| Compound | Symmetry | Theory | Remark | Result |
|---|---|---|---|---|
| ZnGa2O4 | Imma | EV93 | doubtful | orientationally averaged effective hole mass (harmonic average) 1.865 m_0 |
| GaAl5As5Sb | P3m1 | mBEEF | - | E_form -0.5 eV atom⁻¹ |